First-principles data

Compound; Space group; Case; Functional; Result
ZrWC; P3m1; -; SevenNet-0 (machine-learned potential); bulk elastic modulus 244 GPa
C2HfN3Nb4; R3m, rhombohedral; +1.6% (0001) biaxial strain, out-of-plane dimension fixed; r2SCAN+rVV10; electronic DOS in a window of about ±0.2 eV centered on the Fermi energy 0.347 states/eV per atom